DFT results

K3Sb (P63/mmc), (0001) surface, 21.4 Å film
functional: r²SCAN+rVV10
ionization potential: 2.43 eV
experiment: K3Sb (phase not stated): ionisation energy 2.6 eV (film, effective photoemission threshold of photocathode)

zinc-blende AlP (F-43m, no. 216), (110) surface, film thickness 17.4 Å
functional: PBEsol+D3
ionization potential: 5.58 eV